Ge₈Si₃Sn in Pm was studied in r2SCAN, where its calculated largest gap near EF equals 0.320 eV and its calculated HOMO-LUMO energy gap ΔEHL equals 0.320 eV. Cl at the Se position in S₂SeZn₃ in P3m1 (1/4 substitution) was studied in r2SCAN, where its cell length a equals 3.886 angstrom, its c lattice constant equals 9.593 angstrom, its mean distance between the dopant and its 4 nearest neighbours equals 2.559 angstrom and its volume change per atom equals 1.637 %. Sr at the Ba position in BaCoOS in P2₁/m (1/8 substitution) was studied in PBEsol, where its cell spin magnetic moment equals 0.000 μB and its maximum site-projected spin moment equals 1.741 μB. The (001) surface of Cu8Sn in I4/mmm (7.4 Å film) was studied in r2SCAN (remark: doubtful: the k-mesh, or the interpolation on it, may be too coarse), where its vacuum work function equals 4.54 eV. Within LDA, a (100)-oriented surface of MgSiTe₄Tl₂ in I4̄2m (12.5 Å thick layer) (remark: doubtful: it includes the strain energy of another functional's geometry) is found to have a specific surface energy of 0.26 J m-2. A (101̄0)-oriented surface of La₂Cu₃Ga₆ intermetallic in P6̄2m (6.6 Å thick layer) was studied in HISS, where its calculated bandgap equals 0.00 eV. Within PBEsol, the (001) surface of FePt2 in I4/mmm (11.3 Å film) is found to have a vacuum work function of 5.26 eV. Within LDA, a neutral Ni vacancy in Ni6BSn2 in Fm-3m (36-atom cell) is found to have a DOS within ~0.4 eV of EF of 0.589 states/eV per atom.